Simulation summary

Formula  Symmetry  System  Theory  Remark  Result
HfZr$_5$N$_6$  P-6m2, hexagonal  -1% biaxial strain in the (10-10) plane  DFT (r2SCAN)  -  density of states within about 0.4 eV of the Fermi energy 0.247 states/eV per atom; strain energy per atom 4.629 meV per atom; mean biaxial stress (tension positive) -6.099 GPa
LaCoGa$_4$  Pmma, orthorhombic  -  DFT-PBE  -  magnetic moment 0.00 μB/atom
CoNi$_3$Si$_2$  P2$_1$/m, monoclinic  +3.6% biaxial strain in the (001) plane  DFT-PBEsol  -  longest Si–X distance (X = first-shell neighbor) 2.879 angstrom; (001) out-of-plane strain -2.998 %
CoNiTe$_2$  P-3m1, trigonal  at 20 GPa  DFT (r2SCAN)  -  calculated bandgap energy 0.00 eV
MoRuN$_2$  P6$_3$/mmc, hexagonal  -  PET-OMat-S (machine-learned potential)  -  lowest Γ-point phonon frequency excluding acoustic modes (imaginary reported as negative) 72.67 1/cm
vacancy-ordered double perovskite Cs2SnBr6  Fm-3m  on the lattice of Cs2SnCl6  DFT (LDA)  -  lowest Γ-point phonon frequency excluding acoustic modes (imaginary reported as negative) 41.73 1/cm
Ga2Al3Sb5  Cm  -4.5% biaxial strain in the (001) plane, other dimensions held  PET-OMat-S (machine-learned potential)  -  strain energy per atom 47.82 meV per atom; mean biaxial stress (tension positive) -6.184 GPa
WSSe  Imm2, orthorhombic  -  GFN1-xTB (tight binding)  -  mean atomic volume 17.9 Å³/atom
CuO  P42/mmc  -  DFT-PBEsol  -  density of states within about 0.2 eV of the Fermi energy 0.557 states/eV per atom; average electron speed at the Fermi level 2.974 10⁵ m/s
FeNiTe$_2$  P-3m1, trigonal  -3.6% biaxial strain in the (11-20) plane  SevenNet-0 (machine-learned potential)  -  strain energy per atom 18.35 meV per atom; mean biaxial stress (tension positive) -4.639 GPa
Al$_3$PAsSb  P3m1, trigonal  -  DFT (r2SCAN)  -  cell length a 4.080 angstrom; c lattice constant 10.04 angstrom; D$_{calc}$ 3.542 g/cm³; average nearest-neighbor distance 2.450 angstrom; shortest bond length from Al to its first coordination sphere 2.375 angstrom; longest Al–X distance (X = first-shell neighbor) 2.659 angstrom
TiNbAlC  P-6m2, hexagonal  P-6m2 order with 0% unlike pairs  revPBE  doubtful: it includes the strain energy of another functional's geometry  formation energy -0.65 eV per atom